Crystal	Space group	Theory	Remark	Result
CdMg2S3	Cc	rev-vdW-DF2	doubtful: it includes the strain energy of another functional's geometry	formation energy -1.3 eV per atom
Ca$_{4}$MgTe$_{5}$	Immm	HSE06	-	theoretical density 4.379 g/cc; average distance from each atom to its closest neighbor 3.108 Å; lattice parameter along the a axis 4.436 Å; cell length b 6.323 Å; c lattice constant 22.24 Å; mean interatomic distance between tellurium and its 6 nearest neighbouring atoms 3.149 Å